Simulation summary

chalcopyrite InLiTe2(110) (space group I-42d), 11.5 Å slab
functional: SCAN
remark: doubtful: it includes the strain energy of another functional's geometry
specific surface energy: 0.3 J m-2

CrNaSe2(11-20) (space group R-3m), 3.7 Å slab
functional: DFT-LDA
specific surface energy: 0.6 J m-2

Co3Ni2Si10 (space group C2/m), (100) surface, 10.8 Å film
functional: DFT-LDA
average DOS within approximately ±0.2 eV of the Fermi level: 0.368 states/eV per atom

PdCoOS (space group R3m), N substituting for O, 1 in 7
functional: LAK
average DOS within approximately ±0.4 eV of the Fermi level: 0.360 states/eV per atom

C3GeSi3Sn(11-20) (space group R3m), 5.0 Å slab
functional: r2SCAN meta-GGA
WF: 4.7 eV

NiSi2(0001) (space group P-3m1), 5.3 Å slab
functional: DFT (PBEsol)
WF: 5.2 eV
expt.: NiSi2 (Fm-3m): work function 5.03 eV

ordered Sn0.5Ge0.5S (space group Pmc21), nanosheet, 3-layer-thick film
functional: rev-vdW-DF2
remark: doubtful
E_vac − E_CBM: 4.5 eV

alpha-O2Pt (space group P-3m1), nanosheet, 1-layer
functional: HSE06@PBE
calculated minimum direct band gap: 3.758 eV

L10 PtZn(110) (space group P4/mmm), 14.2 Å slab
functional: DFT (PBE)
mean distance to the closest neighbouring atom: 2.672 Å
slab thickness between the outermost nuclei: 12.40 Å
minimum atomic pair distance r_min: 2.622 Å

HfZrC2 (space group Pmmn), (010) surface, 4.6 Å film
functional: DFT (PBEsol)
average DOS within approximately ±0.2 eV of the Fermi level: 0.130 states/eV per atom

wurtzite OZn(10-10), 8.5 Å slab
functional: PBE+D4
remark: doubtful: it includes the strain energy of another functional's geometry
specific surface energy: 1.1 J m-2

Br4CdFe (space group C2/m), nanosheet, 2-layer-thick film
functional: HSE06 hybrid DFT
magnetization M: 0.7 μB/atom